{"formula": "Zn2BeS3", "sg": "Imm2, orthorhombic", "case": "at 3 gigapascals", "xc": "DD-PBE0", "theoretical smallest direct gap [eV]": 4.526}
{"formula": "Cs6OTe2", "sg": "Fm-3m", "xc": "HSE06", "theoretical smallest direct gap [eV]": 2.357}
{"formula": "CaCu2Sn", "sg": "R-3m", "case": "on the lattice of CaPd2Sn", "xc": "LDA", "remark": "doubtful", "mean Fermi velocity [10⁵ m/s]": 7.781}
{"formula": "SnZnTeO6", "sg": "P312, trigonal", "xc": "PBEsol+D3(BJ)+U", "remark": "doubtful", "hole mass (harmonic mean over directions) [m_e]": 3.291}
{"formula": "La2ScIn3Te6", "sg": "Cm", "xc": "r2SCAN", "mean distance from Sc to its 6 nearest neighbours [Å]": 2.992, "mean distance from La to its 6 nearest neighbours [Å]": 3.229}
{"formula": "InBr2I", "sg": "P6_3/mmc, hexagonal", "xc": "HISS", "theoretical band gap [eV]": 2.50}
{"formula": "Nb4N5", "sg": "I4/m, tetragonal", "case": "under biaxial strain of +1.6% in the (001) plane, other dimensions fixed", "xc": "LDA", "density of states within about 0.2 eV of the Fermi level [states/eV per atom]": 0.250}
{"formula": "BaMg2Ag4", "sg": "I4/mmm", "xc": "r2SCAN", "resistivity at 300 K [μΩ cm]": 19.0}
{"formula": "Ru4Sr2Si2AsP", "sg": "Amm2, orthorhombic", "case": "-3% uniaxial deformation along [010], cell otherwise fixed", "xc": "r2SCAN", "mean distance to the nearest neighbour [Å]": 2.502, "shortest distance from P to its first shell of neighbours [Å]": 2.298, "longest distance from P to its first shell of neighbours [Å]": 2.298}
{"formula": "BaCuZn2Ga", "sg": "Imm2", "case": "on the lattice of BaAgZn2Ga", "xc": "r2SCAN", "density of states within about 0.2 eV of the Fermi level [states/eV per atom]": 0.442, "Drude plasma energy (mean over directions) [eV]": 4.119, "resistivity times mean free path, ρλ (mean over directions) [10⁻¹⁶ Ω m²]": 20.16}
{"formula": "Ga5P3As2", "sg": "R3m, rhombohedral", "xc": "PET-MAD-S 1.6 (machine-learned potential)", "shear modulus (Hill average) [GPa]": 45.44, "Young's modulus (Hill average) [GPa]": 112.5, "elastic constant C11 [GPa]": 140.4, "elastic constant C12 [GPa]": 41.34, "elastic constant C13 [GPa]": 32.37, "elastic constant C33 [GPa]": 150.6}
{"formula": "cubic CdTe", "case": "ε_biax = +2% in the (111) plane", "xc": "PBEsol", "theoretical band gap [eV]": 0.48, "experiment": "unstrained CdTe (zinc blende, F-43m): band gap = 1.5 eV"}